Computed values

the gas-phase addition Mo((CH3)3CN)2Cl2 + NH3 → Mo((CH3)3CNH)((CH3)3CN)(NH2)Cl2 was studied in ωB97M-V//ωB97X-D3(BJ), where its Eckart κ(T) for the highest transition state at T = 100 °C equals 6.4, its Eckart κ(T) for the highest transition state at T = 200 °C equals 2.8, its Eckart κ(T) for the highest transition state at T = 300 °C equals 2 and its Eckart κ(T) for the highest transition state at T = 400 °C equals 1.6.
Within ωB97M-V//ωB97X-D3(BJ), Ta(CH3)3Cl2 + N2H4 → Ta(NH2NH)(CH3)2Cl2 + CH4 (gas-phase protonolysis) is found to have an Eckart κ(T) for the highest transition state at T = 100 °C of 3.6, an Eckart κ(T) for the highest transition state at T = 200 °C of 2.2, an Eckart κ(T) for the highest transition state at T = 300 °C of 1.7 and an Eckart κ(T) for the highest transition state at T = 400 °C of 1.5.
Within ωB97M-V//ωB97X-D3(BJ), the gas-phase ligand exchange GaF3 + SiCl4 → GaClF2 + SiCl3F is found to have an Eckart κ(T) for the highest transition state at T = 100 °C of 1, an Eckart κ(T) for the highest transition state at T = 200 °C of 1, an Eckart κ(T) for the highest transition state at T = 300 °C of 1 and an Eckart κ(T) for the highest transition state at T = 400 °C of 1.
Within ωB97M-V//ωB97X-D3(BJ), TiBr3F + HF → TiBr2F2 + HBr (gas-phase protonolysis) is found to have an Eckart κ(T) for the highest transition state at T = 100 °C of 1.3, an Eckart κ(T) for the highest transition state at T = 200 °C of 1.2, an Eckart κ(T) for the highest transition state at T = 300 °C of 1.1 and an Eckart κ(T) for the highest transition state at T = 400 °C of 1.1.
the gas-phase ligand exchange SiH2ClCH3 + AlH3 → SiH3Cl + AlH2(CH3) was studied in ωB97M-V//ωB97X-D3(BJ), where its Eckart κ(T) for the highest transition state at T = 100 °C equals 1, its Eckart κ(T) for the highest transition state at T = 200 °C equals 1, its Eckart κ(T) for the highest transition state at T = 300 °C equals 1 and its Eckart κ(T) for the highest transition state at T = 400 °C equals 1.
the gas-phase ligand exchange Ta((CH3)3CN)(N(CH3)2)3 + SiH(CH3)3 → TaH((CH3)3CN)(N(CH3)2)2 + Si(CH3)3(N(CH3)2) was studied in ωB97M-V//ωB97X-D3(BJ), where its Eckart κ(T) for the highest transition state at T = 100 °C equals 1, its Eckart κ(T) for the highest transition state at T = 200 °C equals 1, its Eckart κ(T) for the highest transition state at T = 300 °C equals 1 and its Eckart κ(T) for the highest transition state at T = 400 °C equals 1.
Within ωB97M-V//ωB97X-D3(BJ), the gas-phase protolysis Ti(CH3)Cl3 + CH3CH(CH3)OH → Ti(CH3CH(CH3)O)Cl3 + CH4 is found to have an Eckart κ(T) for the highest transition state at T = 100 °C of 3.6, an Eckart κ(T) for the highest transition state at T = 200 °C of 2.1, an Eckart κ(T) for the highest transition state at T = 300 °C of 1.7 and an Eckart κ(T) for the highest transition state at T = 400 °C of 1.4.
the gas-phase abstraction Ru(CH2CHCHCH2)(PhEt) + O → Ru(cyclo[C(CHCH3)CHCHCHCHCH])(CH2CHCHCH2) + OH (PhEt: ethylbenzene) was studied in ωB97M-V//ωB97X-D3(BJ) (ωB97X-V for some structures), where its Eckart κ(T) for the highest transition state at T = 100 °C equals 1, its Eckart κ(T) for the highest transition state at T = 200 °C equals 1, its Eckart κ(T) for the highest transition state at T = 300 °C equals 1 and its Eckart κ(T) for the highest transition state at T = 400 °C equals 1.
the metathesis reaction Mo(CH3)2F4 + Al(CH3)3 → Mo(CH3)3F3 + Al(CH3)2F in the gas phase was studied in ωB97M-V//ωB97X-D3(BJ), where its Eckart κ(T) for the highest transition state at T = 100 °C equals 1, its Eckart κ(T) for the highest transition state at T = 200 °C equals 1, its Eckart κ(T) for the highest transition state at T = 300 °C equals 1 and its Eckart κ(T) for the highest transition state at T = 400 °C equals 1.
the gas-phase ligand exchange SiH3N(CH3)2 + Si(CH3)3(N(CH3)2) → SiH2(N(CH3)2)2 + SiH(CH3)3 was studied in ωB97M-V//ωB97X-D3(BJ), where its Eckart κ(T) for the highest transition state at T = 100 °C equals 1, its Eckart κ(T) for the highest transition state at T = 200 °C equals 1, its Eckart κ(T) for the highest transition state at T = 300 °C equals 1 and its Eckart κ(T) for the highest transition state at T = 400 °C equals 1.
Pt(CH3)I(CO)2 + HI → PtI2(CO)2 + CH4 (gas-phase protonolysis) was studied in ωB97M-V//ωB97X-D3(BJ), where its Eckart κ(T) for the highest transition state at T = 100 °C equals 2.2, its Eckart κ(T) for the highest transition state at T = 200 °C equals 1.6, its Eckart κ(T) for the highest transition state at T = 300 °C equals 1.4 and its Eckart κ(T) for the highest transition state at T = 400 °C equals 1.2.
the gas-phase protolysis SiClI3 + HI → SiI4 + HCl was studied in ωB97M-V//ωB97X-D3(BJ), where its Eckart κ(T) for the highest transition state at T = 100 °C equals 1.1, its Eckart κ(T) for the highest transition state at T = 200 °C equals 1.1, its Eckart κ(T) for the highest transition state at T = 300 °C equals 1 and its Eckart κ(T) for the highest transition state at T = 400 °C equals 1.
Within ωB97M-V//ωB97X-D3(BJ), the gas-phase formation of Ta(SiCl3)Br4 and SiBrCl3 from TaBr5 and Si2Cl6 by silylation is found to have an Eckart κ(T) for the highest transition state at T = 100 °C of 1, an Eckart κ(T) for the highest transition state at T = 200 °C of 1, an Eckart κ(T) for the highest transition state at T = 300 °C of 1 and an Eckart κ(T) for the highest transition state at T = 400 °C of 1.
Within ωB97M-V//ωB97X-D3(BJ), the metathesis reaction InCl3 + SiH(CH3)3 → InHCl2 + SiCl(CH3)3 in the gas phase is found to have an Eckart κ(T) for the highest transition state at T = 100 °C of 1, an Eckart κ(T) for the highest transition state at T = 200 °C of 1, an Eckart κ(T) for the highest transition state at T = 300 °C of 1 and an Eckart κ(T) for the highest transition state at T = 400 °C of 1.
Within ωB97M-V//ωB97X-D3(BJ), the gas-phase ligand exchange Ir(acac)(cod) + Al(CH3)3 → Ir(CH3)(cod) + Al(acac)(CH3)2 (acac: acetylacetonate, cod: 1,5-cyclooctadiene) is found to have an Eckart κ(T) for the highest transition state at T = 100 °C of 1, an Eckart κ(T) for the highest transition state at T = 200 °C of 1, an Eckart κ(T) for the highest transition state at T = 300 °C of 1 and an Eckart κ(T) for the highest transition state at T = 400 °C of 1.
the gas-phase reaction Ru(C2H5)Cp(CO) + Si(NH2)(OSiH3)3 → RuH(NHSi(OSiH3)3)(C2H5)Cp(CO) (second reactant: a molecular model of an amino group on oxide; surface modeled: silicon oxynitride) was studied in ωB97M-V//ωB97X-D3(BJ), where its Eckart κ(T) for the highest transition state at T = 100 °C equals 1.8, its Eckart κ(T) for the highest transition state at T = 200 °C equals 1.4, its Eckart κ(T) for the highest transition state at T = 300 °C equals 1.3 and its Eckart κ(T) for the highest transition state at T = 400 °C equals 1.2.
Within ωB97M-V//ωB97X-D3(BJ), TiCl3I + HI → TiCl2I2 + HCl (gas-phase protonolysis) is found to have an Eckart κ(T) for the highest transition state at T = 100 °C of 1.3, an Eckart κ(T) for the highest transition state at T = 200 °C of 1.2, an Eckart κ(T) for the highest transition state at T = 300 °C of 1.1 and an Eckart κ(T) for the highest transition state at T = 400 °C of 1.1.
the gas-phase protolysis Ru(CH3)Cp(CO)2 + HCOOH → Ru(HCOO)Cp(CO)2 + CH4 was studied in ωB97M-V//ωB97X-D3(BJ), where its Eckart κ(T) for the highest transition state at T = 100 °C equals 1.5, its Eckart κ(T) for the highest transition state at T = 200 °C equals 1.3, its Eckart κ(T) for the highest transition state at T = 300 °C equals 1.2 and its Eckart κ(T) for the highest transition state at T = 400 °C equals 1.1.
Within ωB97M-V//ωB97X-D3(BJ), the gas-phase protolysis GeCl4 + CH3CH(CH3)OH → GeCl3OCH(CH3)2 + HCl is found to have an Eckart κ(T) for the highest transition state at T = 100 °C of 1.1, an Eckart κ(T) for the highest transition state at T = 200 °C of 1, an Eckart κ(T) for the highest transition state at T = 300 °C of 1 and an Eckart κ(T) for the highest transition state at T = 400 °C of 1.
Within ωB97M-V//ωB97X-D3(BJ), SiH2Cl2 + PH3 → PH2SiHCl2 + H2 (gas-phase protonolysis) is found to have an Eckart κ(T) for the highest transition state at T = 100 °C of 13, an Eckart κ(T) for the highest transition state at T = 200 °C of 3.5, an Eckart κ(T) for the highest transition state at T = 300 °C of 2.2 and an Eckart κ(T) for the highest transition state at T = 400 °C of 1.7.
Within ωB97M-V//ωB97X-D3(BJ), the gas-phase abstraction Ni(tmeda)Cl2 + F → Ni(CH3N(CH2)CH2CH2N(CH3)CH3)Cl2 + HF (tmeda: tetramethylethylenediamine) (remark: spin-contaminated) is found to have an Eckart κ(T) for the highest transition state at T = 100 °C of 1, an Eckart κ(T) for the highest transition state at T = 200 °C of 1, an Eckart κ(T) for the highest transition state at T = 300 °C of 1 and an Eckart κ(T) for the highest transition state at T = 400 °C of 1.
Within ωB97M-V//ωB97X-D3(BJ), the gas-phase oxidative addition Rh(EtCp)(CO) + CH3OH → RhH(CH3O)(EtCp)(CO) is found to have an Eckart κ(T) for the highest transition state at T = 100 °C of 2.1, an Eckart κ(T) for the highest transition state at T = 200 °C of 1.6, an Eckart κ(T) for the highest transition state at T = 300 °C of 1.4 and an Eckart κ(T) for the highest transition state at T = 400 °C of 1.3.
Within ωB97M-V//ωB97X-D3(BJ) (ωB97X-V for some structures), the metathesis reaction WH(O)F3 + AlH3 → WH2(O)F2 + AlH2F in the gas phase is found to have an Eckart κ(T) for the highest transition state at T = 100 °C of 1, an Eckart κ(T) for the highest transition state at T = 200 °C of 1, an Eckart κ(T) for the highest transition state at T = 300 °C of 1 and an Eckart κ(T) for the highest transition state at T = 400 °C of 1.
the gas-phase protolysis Ir(acac)(CO)2 + (CH3)2NNH2 → Ir(CH3N(CH3)NH)(CO)2 + Hacac (Hacac: acetylacetone (enol), acac: acetylacetonate) was studied in ωB97M-V//ωB97X-D3(BJ), where its Eckart κ(T) for the highest transition state at T = 100 °C equals 1, its Eckart κ(T) for the highest transition state at T = 200 °C equals 1, its Eckart κ(T) for the highest transition state at T = 300 °C equals 1 and its Eckart κ(T) for the highest transition state at T = 400 °C equals 1.
Within ωB97M-V//ωB97X-D3(BJ), the gas-phase abstraction Ru(EtCp)2 + F → Ru(cyclo[C(CHCH3)CHCHCHCH])(EtCp) + HF is found to have an Eckart κ(T) for the highest transition state at T = 100 °C of 1, an Eckart κ(T) for the highest transition state at T = 200 °C of 1, an Eckart κ(T) for the highest transition state at T = 300 °C of 1 and an Eckart κ(T) for the highest transition state at T = 400 °C of 1.
Within ωB97M-V//ωB97X-D3(BJ), the gas-phase reaction Hf(CH3O)(MeCp)2(CH3) + cyclo[NHSiH2NHSiH2] → Hf(NHSiH2NHSiH2(cyclo[C(CH3)CHCHCHCH]))(CH3O)(MeCp)(CH3) (second reactant: a molecular model of a silazane ring of two Si; surface modeled: silicon nitride) (remark: another of the model's groups binds in the highest saddle, which may lie too low) is found to have an Eckart κ(T) for the highest transition state at T = 100 °C of 1, an Eckart κ(T) for the highest transition state at T = 200 °C of 1, an Eckart κ(T) for the highest transition state at T = 300 °C of 1 and an Eckart κ(T) for the highest transition state at T = 400 °C of 1.
Within ωB97M-V//ωB97X-D3(BJ), the gas-phase silylation SiH3N(CH3)2 + Si2Cl6 → SiH3SiCl3 + SiCl3N(CH3)2 is found to have an Eckart κ(T) for the highest transition state at T = 100 °C of 1, an Eckart κ(T) for the highest transition state at T = 200 °C of 1, an Eckart κ(T) for the highest transition state at T = 300 °C of 1 and an Eckart κ(T) for the highest transition state at T = 400 °C of 1.
the gas-phase ligand exchange MoO2(acac)2 + SiH(CH3)3 → MoH(O)2(acac) + Si(CH3)3(OC(CH3)(CHC(CH3)(O))) (acac: acetylacetonate) was studied in ωB97M-V//ωB97X-D3(BJ), where its Eckart κ(T) for the highest transition state at T = 100 °C equals 1, its Eckart κ(T) for the highest transition state at T = 200 °C equals 1, its Eckart κ(T) for the highest transition state at T = 300 °C equals 1 and its Eckart κ(T) for the highest transition state at T = 400 °C equals 1.
the gas-phase protolysis ZrCl4 + PH3 → Zr(PH2)Cl3 + HCl was studied in ωB97M-V//ωB97X-D3(BJ), where its Eckart κ(T) for the highest transition state at T = 100 °C equals 1.2, its Eckart κ(T) for the highest transition state at T = 200 °C equals 1.1, its Eckart κ(T) for the highest transition state at T = 300 °C equals 1.1 and its Eckart κ(T) for the highest transition state at T = 400 °C equals 1.1.
Within ωB97M-V//ωB97X-D3(BJ), the gas-phase protolysis SiH3N(CH3)2 + CH3C(O)OH → SiH2(N(CH3)2)(OC(CH3)(O)) + H2 is found to have an Eckart κ(T) for the highest transition state at T = 100 °C of 1.4, an Eckart κ(T) for the highest transition state at T = 200 °C of 1.2, an Eckart κ(T) for the highest transition state at T = 300 °C of 1.2 and an Eckart κ(T) for the highest transition state at T = 400 °C of 1.1.
the gas-phase protolysis MoH2Cp2 + (CH3)2NNH2 → MoH(CH3N(CH3)NH)Cp2 + H2 was studied in ωB97M-V//ωB97X-D3(BJ), where its Eckart κ(T) for the highest transition state at T = 100 °C equals 1.3, its Eckart κ(T) for the highest transition state at T = 200 °C equals 1.2, its Eckart κ(T) for the highest transition state at T = 300 °C equals 1.1 and its Eckart κ(T) for the highest transition state at T = 400 °C equals 1.1.
Within ωB97M-V//ωB97X-D3(BJ), the reaction of Ir(C5H7O2)(cod) with BCl3 in the gas phase to give Ir(cod)Cl and BCl2OC(CH3)(CHC(CH3)(O)) (acac: acetylacetonate, cod: 1,5-cyclooctadiene) is found to have an Eckart κ(T) for the highest transition state at T = 100 °C of 1, an Eckart κ(T) for the highest transition state at T = 200 °C of 1, an Eckart κ(T) for the highest transition state at T = 300 °C of 1 and an Eckart κ(T) for the highest transition state at T = 400 °C of 1.